Compound & Case & Functional & Remark & ²⁷Al isotropic hyperfine coupling constant [MHz] & b(²⁷Al) = (A∥ − A_iso)/2 [MHz] \\
\hline
alpha-Al2O3 & lead at the aluminum position, charge 0, spin 1/2, about C3 symmetry, nucleus: Al with 6 O at 1.82 to 1.99 Å, 2.95 Å from the atom with the most spin, mean of 3 alike & DFT-HSE06 & the isotropic part lacks core polarization & -4.35 & 0.35 \\
AlN & complex formed by gallium at the aluminum position and calcium at the aluminum position, charge +1, spin 1, about C1 symmetry, nucleus: Al with 4 N at 1.86 to 1.91 Å, 5.27 Å from the atom with the most spin & r²SCAN on HSE06 geometries & the isotropic part lacks core polarization & -11.6 & 0.34 \\